First-principles data

With HSE06+D3(BJ), we obtain for SiTe2 in Ibam (at 6 GPa) an electronic DOS in a window of about ±0.2 eV centered on the Fermi energy of 0.153 states/eV per atom.
With r2SCAN, we obtain for AlNbO4 in F-43m (remark: doubtful) a hole eff. mass (directional harmonic avg.) of 2.325 m₀.
With optB88-vdW, we obtain for CsNbCl6 in R-3 (at 8 GPa) a theoretical Eg of 1.7 eV.
Calculations on BrCl2In in C2/m, monoclinic (applied [010]–[001] shear of +4.5%) with PET-OMat-S+D3(BJ) (machine-learned potential) yield an E(ε) − E(0) of 1.338 meV atom⁻¹ and a shear stress τ of 0.329 GPa.
Calculations on Ni2Ag2SnSb in P4mm (on the lattice of Ag2Au2SnSb) with MACE-MPA-0 (machine-learned potential) yield a lowest ω_opt(Γ) (< 0 if imaginary) of -55.33 1/cm.
Calculations on Cu2GaAlS4 in I-42m with LDA (remark: doubtful: it includes the strain energy of another functional's geometry) yield a formation energy per atom of -0.8 eV per atom.
With PBEsol, we obtain for BiLaNa2S3Te in Pm, monoclinic (under uniaxial strain of +1% in the [001] direction) an εs of 24.
Calculations on AuNNiSr2 in P4/mmm, tetragonal with r2SCAN yield a phonon resistivity ρph perpendicular to c at room temperature of 30.47 uOhm cm, a phonon-limited resistivity along the c axis at room temperature of 8.067 uOhm cm, a λep of 0.206 and a conduction-electron mean free path at room temperature of 12.21 nm.